First-principles data

hexagonal La2O3 (P-3m1, trigonal), Co replacing La, charge +3, spin 5/2, about Cs symmetry, nucleus: Co with 4 O at 1.79 to 1.83 Å, part of the defect and with the most spin
functional: DD-PBE0 on HSE06 geometries
remark: not checked against measurements; a lower, rearranged state exists
⁵⁹Co NQCC: 61.4 MHz